{"formula": "C11H6F5NO2", "sg": "P-1", "xc": "r2SCAN+rVV10", "mh* along a [mₑ]": 3.0, "hole effective mass along c [mₑ]": 6.3}
{"formula": "ScAsSe", "sg": "Pnma, #62", "xc": "r2SCAN + SOC", "SOC-corrected r2SCAN band gap [eV]": 0.18}
{"formula": "Nb6VPt", "sg": "Pm-3, #200", "xc": "DFT-r2SCAN", "electronic DOS at the Fermi energy [per eV per atom]": 0.98}
{"formula": "Zr5Sn3Ge", "sg": "P63/mcm, #193", "xc": "DFT-r2SCAN", "free-carrier plasma energy without interband screening [eV]": 2.85, "lowest of the three principal unscreened plasma energies [eV]": 2.24, "lowest volume plasmon energy Ep [eV]": 16.56, "solar absorptivity of the opaque material [%]": 49, "visible transmittance T_vis at a film thickness of 10 nm [%]": 25, "spectral extent of optical hyperbolicity [eV]": 0.00}